DFT results

crystal, space group, system, functional, remark, result
Sr4ZnO5, I4/mmm, -, r2SCAN meta-GGA, -, calculated electronic band gap 2.74 eV
Rb2I2BrCl, Cm, strained +1.12% in shear between [001] and [010], B1WC, -, calculated electronic band gap 3.00 eV
Nb6IrSn, Pm-3, -, DFT-LDA, -, ΔE_f -0.29 eV/atom
Mg3HgO4, Cmmm, -, HSE06 hybrid DFT, -, calculated electronic band gap 2.12 eV
CaLaPd2As2, P-3m1, +3.6% uniaxial strain along [11-20], HSE12s+SOC, -, density of states within about 0.2 eV of the Fermi energy 0.229 states/eV per atom; uniaxial tensile stress (negative in compression) 4.010 GPa
InGa2BSb4, Pm, biaxially strained by +1% in the (001) plane, DFT (PBEsol), -, average volume per atom 27.4 Å3/atom
SrSnS2, P4/mmm, in the unit cell of CaSnS2, HSE06 hybrid DFT, without LO-TO splitting, highest-frequency Γ mode without LO–TO splitting 272 cm^-1
Sn2Ge4SiC, Fmm2, under uniaxial strain of +2.4% in the [001] direction, DFT (PBEsol), -, density of states within about 0.2 eV of the Fermi energy 0.065 states/eV per atom; E_strained − E_unstrained 3.470 meV per atom; uniaxial tensile stress (negative in compression) 2.151 GPa
SrZrO2S, P4mm, -, WC, -, ΔE_f -2.92 eV/atom
Mo2InGaO8, Imm2, -, DFT-LDA, -, density of states within about 0.4 eV of the Fermi energy 0.451 states/eV per atom; spin polarisation of the electronic states near the Fermi level 14.46 %; maximum atom-resolved spin moment 0.749 μB
Na2AuH5, I4mm, -, TASK, -, hole conductivity effective mass (directional harmonic mean) 0.771 m_e
KNaAg2C4N4, P2/m, external pressure of 8 GPa, PET-OMat-S (machine-learned potential), -, average volume per atom 14.7 Å3/atom